Simulation summary

Calculations on monoclinic ordered Si₀.₅Ge₁.₅C₃ (space group Cm) with HSE yield a mean atomic volume of 10 Å³ per atom.